Computed values

| compound | system | method | remark | result |
|---|---|---|---|---|
| 4H-SiC | Ti at the Si position complexed with O in an interstitial position, 4H polytype, charge 0, on the C site with 4 Si at 1.88 to 1.90 Å and the Si site with 4 C at 1.88 to 1.89 Å, atom: O with 1 C at 1.41 Å, 1 Si at 1.62 Å and 1 Ti at 1.91 Å, part of the defect | DFT (r2SCAN) | - | net Bader charge on O in the ground state -1.40 e |
| Ge(111), with one H on each top Ge atom | band of the antisymmetric Hf-N stretch of N bonded to two C and Hf (mixed with the rock of CH3 bonded to N; symmetric N-C stretch of CH3 bonded to N; 2 modes per cell) at the reacting site after the step Ge-H* + Hf(NMe2)4 → Ge-Hf(NMe2)3* + HNMe2, 1.2 nm² cell | DFT (PBEsol) | the product may have lower forms | intensity-weighted ⟨ν̃_harm⟩ 528 1/cm |